When tetragonal Bi2OSe2 in P4/nmm is calculated with G₀W₀@r2SCAN, the quasi-particle gap from single-shot GW is 1.22 eV.
We ran r2SCAN+rVV10, against HSE06's band edges on interstitial H in Cu2CdGeTe3Se in Cm and found that its depth of the defect's deepest level from the nearer band edge is 0.19 eV, its donor ionisation energy (EC − ED) is 0.19 eV, its acceptor ionisation energy (EA − EV) is 0.46 eV and its H⁺ interstitial formation energy at the valence band edge is 1.38 eV.
We ran r2SCAN on tetragonal V3Mn2Ru in P4/mmm (without spin polarization) and found that its K0 is 266 GPa.
We ran the study of a defect in HSE06 (with r2SCAN's lattice and size correction) on an interstitial magnesium atom (Mg_i) in triclinic ZrTi2O6 in P1 and found that its depth of the deepest CTL from the closest band edge (HSE06 hybrid functional) is 0.79 eV.
When hexagonal Tm2NiAs2 in P63/mmc is calculated with r2SCAN, the heat of formation is -1.40 eV atom⁻¹.
When triclinic Au3Ga(NO2)4(NO3)16 in P-1 is calculated with HSE06+D3, the heat of formation is -0.20 eV atom⁻¹.
When the (01-12) facet of trigonal Li4Ag4In in P-3m1 is calculated with r2SCAN, the surface formation energy is 0.78 J m-2.
We ran r2SCAN on SrMn7O12 in Im-3 and found that its theoretical energy gap is 0.00 eV.
We ran r2SCAN+rVV10 on cubic Tb3Se4 in I-43d and found that its heat of formation is -2.10 eV atom⁻¹.
We ran r2SCAN on monoclinic ordered PbHf0.6Ti0.4O3 in Cm and found that its calculated density is 9.25 g cm⁻³, its decomposition energy ΔEd (compound minus competing phases) is 23 meV per atom and its cohesive energy is 6.07 eV atom⁻¹.
When the (110) facet of cubic Nb4Fe2N in Fd-3m is calculated with r2SCAN, the surface formation energy is 2.70 J m-2.
When Hg8Zn3CoTe12 in P1 is calculated with r2SCAN+rVV10, the shear modulus is 16 GPa and the E is 44 GPa.
We ran r2SCAN+rVV10 on monoclinic ordered Sc3Te0.5Se1.5 in P21/m and found that its heat of formation is -1.31 eV atom⁻¹.
We ran r2SCAN+rVV10 on orthorhombic La2Ni2Cd in Cmmm and found that its atomic volume is 22.6 Å^3/atom.
We ran r2SCAN on the (111) facet of cubic Ti3InB in Pm-3m and found that its workfunction is 4.67 eV.
When triclinic UV2O6 in P-1 is calculated with r2SCAN+U, the calculated density is 6.98 g cm⁻³ and the decomposition energy ΔEd (compound minus competing phases) is 8 meV per atom.